r²SCAN+rVV10//rev-vdW-DF2 gives the dissociation of adsorbed SiF2I into adsorbed SiFI and F on the Si/Ti-terminated Ti5Si3(0001) surface (remark: the same calculation in rev-vdW-DF2 missed its lab check; run without spin, with rev-vdW-DF2's change with spin added; the program warned about an electronic state; the barrier may be too low, as DFT didn't follow the whole path) a forward activation barrier from the adsorbed reactant of 0.65 eV.
DFT-LDA gives Mg-Zr co-doped wurtzite AlN with 16.7% Mg and 16.7% Zr on the cation sites ((0001) film, +1% biaxial strain, Al32Mg8Zr8N48 SQS cell, homogeneous polarization switching via the h-BN-like structure) (remark: the same calculation in r2SCAN+rVV10 missed its lab check; real films switch at far lower fields) a theoretical intrinsic coercivity from the steepest slope of the polarization-reversal path, forward of 17.2 MV/cm and an intrinsic coercive field for backward switching, from the steepest slope of the energy path of 16.6 MV/cm.
HSE06-D3(BJ)//r²SCAN+rVV10 gives the etch step NF3(g) → F (on 2 Zn) + NF2 (on 1 O) (NF3 breaking its N-F bond) on amorphous-phase InGaZnO4 with a clean, unfunctionalized surface (lateral cell size: 1.16 nm²) (remark: not checked against measurements; one patch of a glass that a learned potential made) an adsorption energy E_ads before reaction (negative = exothermic) of -0.37 eV and a reaction energy ΔEr (product relative to isolated reactants) of -1.92 eV.
r²SCAN on r²SCAN+rVV10 geometries gives a Cl atom (in ClHSi; bonded to Si) of reacted SiH3Cl (split into ClH2Si (on Co) and H (on Co)) on pristine cobalt (0001) substrate (surface coverage 1.19 nm⁻²) (remark: other products may be lower) an atoms-in-molecules (AIM) charge on Cl in the ground state of -0.74 e, a Bader charge on core-ionised Cl, counting the hole's positive charge of -0.07 e and an adsorbate's uptake of Bader electrons in response to core ionisation (overstates the charge transfer) of 0.73.
r2SCAN meta-GGA predicts that the C_O-Sc_Hf complex in orthorhombic HfO2 (hafnium oxide) (space group Pca21) (charge state +2, 3-fold coordinated O site, C1 symmetry) has a mean C–O distance (defect C to 2 O neighbours) of 1.405 Å and a total spin moment m_spin of 1 μ_B.
DD-PBE0 on HSE06 geometries predicts that the As_N-Mn_Ga complex in wurtzite gallium nitride (charge +2, spin 1, about C3v symmetry, nucleus: Ga with 4 N at 1.93 to 2.03 Å, 3.26 Å from the atom with the most spin, mean of 6 alike) has a ⁶⁹Ga quadrupole coupling constant of 26.8 MHz and a spin density integrated over the atom's Voronoi cell of 0.006 electrons.
TASK on r²SCAN geometries gives InP (F-43m) with Ti on 3.12% of the In sites (6.1×10²⁰ cm⁻³) (periodic array of neutral dopants, at the undoped r2SCAN+rVV10 lattice, site symmetry -42m, no spin-orbit coupling) (remark: not checked against measurements) a computed host bandgap before doping of 1.814 eV.
DFT (PBEsol) predicts that solute In at a Σ = 3 (110) twist boundary in BCC Mo (one segregated atom for every 0.84 nm² of boundary) (remark: only its sign in r2SCAN was checked against measurements) has a Rice-Wang change in work of separation per solute atom, solute left in its as-cleaved position (negative if embrittling) of -2.06 eV.